Simulation summary

At the HSE level, substitutional Cu on the Mn site (Cu$_{Mn}$) (site 3 of 3) in lanthanum manganese rhodium phosphide (La$_2$Mn$_3$RhP$_4$) (space group P$\bar{4}$m2) (1 out of 9) (remark: doubtful: the cells may be in different spin or electronic states, so their differences needn't come from the stated change) shows an energy of substitution of -13.3 eV.
At the AM05 level, substitutional Ge on the Al site (Ge$_{Al}$) in bismuth ruthenium aluminum oxide (BiRu$_2$AlO$_6$) (space group R3) (1 out of 4) (remark: doubtful: it includes the strain energy of another functional's geometry) shows an energy of substitution of 3.6 eV.
According to r²SCAN, substitutional Pb on the Ag site (Pb$_{Ag}$) in magnesium silver tin selenide (MgAg$_2$SnSe$_4$) (space group I$\bar{4}$2m) (1 out of 10) has an energy of substitution of 0.5 eV.
According to PET-OMat-S (machine-learned potential), Fe substituting for Ni (site 2 of 7) in PtNi7Ge5Si3 (space group Pm) (1 in 14) has an energy of substitution of 0.3 eV.
According to r2SCAN+SOC, substitutional Hg on the Au site (Hg$_{Au}$) in barium palladium gold germanide (Ba$_2$Pd$_4$AuGe$_3$) (space group P$\bar{4}$m2) (1 out of 4) (remark: doubtful: it includes the strain energy of another functional's geometry) has an energy of substitution of -0.1 eV.
According to HSE, Te substituting for S (site 6 of 6) in Cd4Hg3S6Se (space group P1) (1 in 12) (remark: doubtful: it includes the strain energy of another functional's geometry) has an energy of substitution of 0.3 eV.
According to PET-OMAD-S (machine-learned potential), substitutional Al on the Sb site (Al$_{Sb}$) (site 1 of 2) in calcium bismuth antimonide (Ca$_8$BiSb$_5$) (space group I$\bar{4}$) (1 out of 10) has an energy of substitution of 2.3 eV.
At the r²SCAN level, substitutional Cl on the F site (Cl$_{F}$) in sodium tin fluoride (Na$_2$SnF$_6$) (space group P$\bar{3}$1m) (1 out of 36) (remark: doubtful: the cell isn't fully relaxed) shows an energy of substitution of 2.5 eV.
According to GGA-PBEsol, substitutional In on the Au site (In$_{Au}$) in palladium gold oxide (PdAuO$_2$) (space group P6$_3$/mmc) (1 out of 8) has an energy of substitution of -1.1 eV.
At the r2SCAN+SOC level, substitutional Li on the Au site (Li$_{Au}$) in Zr-Au-Al compound ZrAuAl$_2$ (space group P4/mmm) (1 out of 8) (remark: doubtful: it includes the strain energy of another functional's geometry) shows an energy of substitution of 1.1 eV.
At the r²SCAN level, Au substituting for Rh (next to 4 Rh, 8 Ti and 2 V) in Ti6VRh5 (space group C2/m) (1 in 15) shows an energy of substitution of 1.5 eV.
According to r2SCAN+SOC, substitutional Sn on the In site (Sn$_{In}$) (9-fold site) in Ag-In compound AgIn$_5$ (space group I4/mcm) (1 out of 20) (remark: doubtful: it includes the strain energy of another functional's geometry) has an energy of substitution of 0.4 eV.
At the r2SCAN+SOC level, substitutional P on the Te site (P$_{Te}$) (8-fold site) in GeNi$_6$Te$_2$ (space group I4mm) (1 out of 8) (remark: doubtful: it includes the strain energy of another functional's geometry) shows an energy of substitution of -1.2 eV.
At the MACE-MPA-0 (machine-learned potential) level, Se substituting for Sb (site 3 of 3) in Ga6AlAs4Sb3 (space group Cm) (1 in 9) shows an energy of substitution of -0.5 eV.
At the HSE level, substitutional Pb on the In site (Pb$_{In}$) in titanium indium nitride (Ti$_3$InN) (space group C2/m) (1 out of 6) (remark: doubtful: it includes the strain energy of another functional's geometry) shows an energy of substitution of 0.3 eV.
According to r2SCAN+SOC, substitutional Te on the P site (Te$_{P}$) (site 2 of 4) in AsGa$_4$NP$_2$ (space group Cm) (1 out of 12) (remark: doubtful: it includes the strain energy of another functional's geometry) has an energy of substitution of 1.6 eV.
According to GGA-PBEsol, Al substituting for Ga (next to 6 Ga, 3 Nb and 3 V) in Nb3VGa2C2 (space group P3m1) (1 in 8) has an energy of substitution of 0.2 eV.
According to r²SCAN, Li substituting for Sn in Sn2TiO4 (space group P42/mbc) (1 in 8) has an energy of substitution of -0.9 eV.
According to mBEEF, substitutional Pb on the Au site (Pb$_{Au}$) in strontium gold phosphide (SrAuP) (space group P6$_3$/mmc) (1 out of 8) (remark: doubtful: it includes the strain energy of another functional's geometry) has an energy of substitution of 2.4 eV.
According to HSE, substitutional Br on the S site (Br$_{S}$) (site 1 of 5) in Ba$_3$Cs$_2$Cu$_2$S$_{10}$Sb$_2$ (space group P$\bar{1}$) (1 out of 20) has an energy of substitution of 0.2 eV.
At the GGA-PBEsol level, substitutional Pt on the Ag site (Pt$_{Ag}$) (next to 3 Te) in Ag$_2$Rb$_2$SeTe (space group P$\bar{6}$m2) (1 out of 8) shows an energy of substitution of 0.4 eV.
According to PET-MAD-S 1.6 (machine-learned potential), tin on the aluminum site in orthorhombic Mo5RuAgAl intermetallic (space group No. 25) (1 in 4) has an energy of substitution of 1.5 eV.
At the GGA-PBEsol level, substitutional Ge on the As site (Ge$_{As}$) in lanthanum platinum arsenide (LaPtAs) (space group P6$_3$/mmc) (1 out of 12) shows an energy of substitution of 0.6 eV.
According to rVV10, substitutional S on the I site (S$_{I}$) in BrINbSe$_2$ (space group P$\bar{1}$) (1 out of 6) has an energy of substitution of 0.8 eV.
At the HSE level, substitutional Ge on the Mg site (Ge$_{Mg}$) in post-perovskite MgO$_3$Si (1 out of 6) shows an energy of substitution of 5.4 eV.
According to GGA-PBEsol, substitutional Ba on the K site (Ba$_{K}$) (site 2 of 3) in F$_3$K$_3$O$_3$W (space group R3) (1 out of 12) has an energy of substitution of -0.1 eV.
At the GGA-PBEsol level, substitutional As on the Pt site (As$_{Pt}$) in L12 Pt$_3$Ti (space group Pm$\bar{3}$m) (1 out of 24) shows an energy of substitution of 2.4 eV.
At the HSE level, substitutional Hg on the Al site (Hg$_{Al}$) (site 4 of 4) in gallium aluminum arsenide (GaAl$_7$As$_8$) (space group Amm2) (1 out of 21) (remark: doubtful) shows an energy of substitution of 2.5 eV.
At the LDA level, substitutional N on the S site (N$_{S}$) (site 4 of 7) in NbS$_7$TeW$_3$ (space group P3m1) (1 out of 21) (remark: doubtful: it includes the strain energy of another functional's geometry) shows an energy of substitution of 1.1 eV.
According to r²SCAN, substitutional Ga on the In site (Ga$_{In}$) in indium sulfide (InS) (space group Pnnm) (1 out of 16) has an energy of substitution of 0.1 eV.
At the HSE level, Zr substituting for Mo (site 2 of 2) in beta′-MoO3 (space group P21/c) (1 in 8) (remark: doubtful: the cell isn't fully relaxed) shows an energy of substitution of -0.4 eV.
According to HSE, a substitutional rubidium impurity at the potassium site (site 1 of 2) in KSe (space group P$\bar{6}$2m, hexagonal) (substituted fraction x = 1/18) (remark: doubtful: it includes the strain energy of another functional's geometry) has an energy of substitution of 0.1 eV.